Computed values

Q: What does r²SCAN+rVV10 give for Cu4 cluster adsorbed on Si(110) with 1 ML H (H to top Si atom ratio of 1:1) (most favorable adsorption geometry found, cluster unreacted with the surface) (remark: this method missed its lab check; rests on an intact structure that is metastable against reacting with the surface)?
A: The binding energy per atom against isolated adatoms (positive if bound) is 0.68 eV, the energy to detach one atom as an isolated adatom is 1.57 eV, the energy per atom relative to the bulk metal is 1.66 eV, the binding energy per atom against free atoms (positive if bound) is 2.47 eV and the energy to split into adsorbed clusters of 2 and 2 atoms is 1.70 eV.